Simulation summary

Compound; Symmetry; Functional; Remark; net magnetic moment μ [μB per atom]
TaCo2Cs3O8; P-3m1; r2SCAN+U; -; 0.00
KC9; R-3m; r2SCAN+rVV10; -; 0.00
Mg2YRbS4; R-3m; r2SCAN+rVV10; -; 0.00
Be3PdB; R3m; DFT (r2SCAN); -; 0.00
ReO2; Pa-3; DFT-PBE; -; 0.00
Hf3Fe4LuO12; Cmcm; r2SCAN+U; -; 0.00
Mn9O8F2; C2; r2SCAN+U; the magnetic order is undecided; 0.00
defect chalcopyrite In2ZnSe4; -; r2SCAN+rVV10; -; 0.00
VTiO4; Cm; r2SCAN+rVV10; -; 0.17
NiLiO2; C2/m; r2SCAN+U; -; 0.00
GeO2; P-3m1; DFT (r2SCAN); -; 0.00
ZrScCdF9; P3m1; DFT (r2SCAN); -; 0.00
Mo2Zr3Si3; P6_3/mcm; DFT (r2SCAN); -; 0.00
Be6B2O9; P2_1; DFT (r2SCAN); -; 0.00
W2MgRb2O8; C2/m; DFT (r2SCAN); -; 0.00
Na2CdCl4; Pbam; DFT (r2SCAN); -; 0.00